Simulation summary

MnFe2Ni3 [P4/mmm] by GGA-PBE -> density of states within about 0.2 eV of the Fermi energy 1.049 states/eV per atom, spin polarization near E$_{F}$ 0.62 %, largest local magnetic moment (spin contribution) 2.667 μ_B
ScAl$_{3}$O$_{6}$ [No. 155], ordered, space group R32, 50% unlike pairs by SevenNet-0 (machine-learned potential) -> formation energy per atom -3.11 eV/atom
Ge$_{2}$SbAlTe$_{5}$ [No. 156] by DFT-LDA -> atomic volume 26.5 A^3/atom
L21 MnCo$_{2}$Si by GGA-PBE -> density of states within about 0.2 eV of the Fermi energy 0.316 states/eV per atom, average Fermi velocity 4.998 10⁵ m/s, spin polarization near E$_{F}$ 99.86 %, largest local magnetic moment (spin contribution) 2.906 μ_B [observed: ordered moment 3.57 μB (Heusler, for Mn)]
TaCoAl10 [R-3], -1.6% biaxial strain in the (0001) plane by GGA-PBEsol -> density of states within about 0.4 eV of the Fermi energy 0.353 states/eV per atom, strain energy 5.451 meV per atom, average in-plane stress (σ$_{xx}$ + σ$_{yy}$)/2 (tensile > 0) -3.689 GPa
NiCdO4 [Imma] by DFT-LDA -> atomic volume 14.0 A^3/atom
Mg$_{4}$CBr$_{4}$ [No. 139], 1.5 GPa by r²SCAN -> unit-cell parameter a 4.722 Å, c 15.65 Å, crystallographic density D$_{x}$ 4.081 g cm⁻³, average nearest-neighbor distance ⟨d$_{NN}$⟩ 2.555 Å, shortest Br–X distance (X in the first shell) 2.853 Å, maximum first-shell bond length around bromine 2.875 Å
Ca$_{2}$PI [No. 166], +2.4% strain applied along the [11-20] axis by PBE+D3(BJ) (remark: doubtful) -> electron band mass 0.44 m0
MnCd$_{3}$ [No. 123], shear strain of +1.5% between the [100] and [001] directions by GGA-PBE -> calculated E$_{g}$ 0.00 eV
KLaSn$_{2}$O$_{6}$ [No. 123] by SevenNet-l3i5 (machine-learned potential) -> atomic volume 13.8 A^3/atom
Tl3MnReO8 [Cm] by PBE+U -> atomic volume 18.9 A^3/atom
CsAu$_{2}$Br$_{3}$ [No. 63] by DFT-LDA (remark: doubtful: it includes the strain energy of another functional's geometry) -> formation energy per atom -0.70 eV/atom
InGaNAs [No. 156], +2.4% strain applied along the [0001] axis by PET-OMAD-S (machine-learned potential) -> strain energy 5.074 meV per atom, uniaxial stress σ (positive in tension) 3.491 GPa
cubic cesium tin bromide by r²SCAN -> atomic volume 39.9 A^3/atom
CuAu-ordered Ga2AsP [P-4m2], +3% biaxial strain in the (001) plane by GGA-PBE -> unit-cell parameter a 4.096 Å, c 5.480 Å, crystallographic density D$_{x}$ 4.431 g cm⁻³, average nearest-neighbor distance ⟨d$_{NN}$⟩ 2.450 Å, shortest As–X distance (X in the first shell) 2.492 Å, maximum first-shell bond length around arsenic 2.492 Å
Sc$_{3}$InAlN$_{5}$ [No. 107], (110) biaxial strain, ε = +2% by PET-MAD-S 1.6+D3(BJ) (machine-learned potential) -> atomic volume 11.3 A^3/atom
gallium nitride (GaN), (0001) biaxial strain, ε = -0.75% by GW (G0W0@PBE) -> calculated E$_{g}$ 2.97 eV [observed: unstrained GaN (wurtzite, P63mc): band gap 3.39 eV (298 K)]
Sn$_{4}$S$_{7}$Se [No. 156], +4.5% strain applied along the [0001] axis by PBEsol+D3(BJ) -> direction-averaged hole mass m$_{h}$ (harmonic mean) 0.507 m0
Ru$_{2}$PtNi [No. 156] by GGA-PBE -> atomic volume 13.7 A^3/atom
NiPtAg$_{2}$Au$_{4}$ [No. 123] by GGA-PBE (remark: doubtful: it includes the strain energy of another functional's geometry) -> formation energy per atom 0.06 eV/atom
germanium selenide (GeSe), atomically thin sheet, +2.25% uniaxial strain along the shortest lattice vector by HSE06@PBE -> electron affinity 3.33 eV
chromium sulfide bromide (CrSBr), atomically thin sheet, uniaxially strained in-plane by +2.4%, normal to a shortest lattice vector, remaining dimensions unchanged by PBEsol+U -> electron affinity 6.08 eV
Sc$_{2}$PtLi [No. 225], cell parameters taken from Sc$_{2}$PtGa by PET-OMAD-S (machine-learned potential) -> softest optical mode frequency at q = 0 (negative if unstable) 140.3 cm^-1
KH$_{2}$PO$_{3}$S [No. 8], (010) biaxial strain, ε = -0.5% by PBE0@PBE -> calculated E$_{g}$ (direct) 6.864 eV